First-principles data

Task: estimate the revTPSS result for SnCdCu2O4 [C2/m] (remark: doubtful: it includes the strain energy of another functional's geometry).
Answer: formation energy -0.95 eV per atom

Task: estimate the RPBE result for Si3P4 [P6_3/m] (remark: doubtful: it includes the strain energy of another functional's geometry).
Answer: formation energy 0.11 eV per atom

Q: What does DFT-PBE give for PbPd2ZrCa [Cmmm] (remark: doubtful: it includes the strain energy of another functional's geometry)?
A: The formation energy is -0.58 eV per atom.

Task: estimate the DFT (LDA) result for PbSnSSe [Pmm2].
Answer: formation energy -0.48 eV per atom

Q: What does WC give for Mn2Mg2SeTe3 [P3m1] (remark: not the ground state)?
A: The formation energy is -0.51 eV per atom.

Task: estimate the MACE-MPA-0 (machine-learned potential) result for Al2ScP3 [P-6m2].
Answer: formation energy -0.68 eV per atom

Task: estimate the DFT-r2SCAN result for TaNbCN [Pmm2].
Answer: formation energy -0.84 eV per atom

Q: What does DFT-PBE give for Co6WTa [P4/mmm]?
A: The formation energy is -0.15 eV per atom.